TaNb2C3 (No. 10) by GGA-PBEsol => electronic DOS in a window of about ±0.4 eV centered on the Fermi energy 0.344 states/eV per atom
CdCl2 (No. 166), +1.5% shear strain between [1-100] and [0001] by r2SCAN+D3(BJ) => energy relative to the unstrained structure 0.135 meV per atom, shear stress 0.111 GPa